As measured, LiAlO2 (γ, P41212) has a density of 2.55 g/cm³. At the HSE06 hybrid DFT level, LiAlO2 [Aem2] shows a density of 2.678 g/cm³, a mean distance to the nearest neighbour of 1.768 Å, a lattice constant a of 6.400 Å, a lattice constant b of 6.134 Å and a lattice constant c of 8.329 Å.

According to r2SCAN meta-GGA, ordered Zn0.5Cd0.5S0.75Se0.25 [No. 25] has a volume of 23 Å³ per atom.

At the HSE06+D3 level, TiBr2Cl [No. 38] (biaxial ε_∥ = -1%, (100) plane) shows a calculated band gap of 1.7 eV.

According to rev-vdW-DF2, N [No. 194] (under 0.5 GPa pressure) has a volume of 19 Å³ per atom.

At the optPBE-vdW level, Zr4TiAl3 [No. 69] shows a magnetic moment of 0.1 μB per atom.

At the r²SCAN+D3(BJ) level, ordered Sn0.25Ge0.75P [No. 166] shows a volume of 23 Å³ per atom.

At the PET-OMat-S (machine-learned potential) level, Mg4TiSnO8 [No. 2] (biaxial ε_∥ = -1.5%, (001) plane) shows an energy relative to the unstrained cell of 4.321 meV/atom and a mean in-plane stress, positive in tension of -3.795 GPa.

At the SevenNet-l3i5 (machine-learned potential) level, LuGa2Al2 [No. 139] shows a lowest optical phonon at the zone centre (negative if imaginary) of 60.65 cm⁻¹.